Si(110) with a single hydrogen atom chemisorbed on each first-layer silicon atom, etch step (*Si)(*SiH)SiBr2 → the surface without it + SiBr2(g) (SiBr2 leaving; once the site has reacted with 1 HBr), 1.25 nm² slab model by r2SCAN+rVV10 -> change in the cell's outward dipole (after the step, with any gaseous product gone, from the surface before the step) 0.20 e Å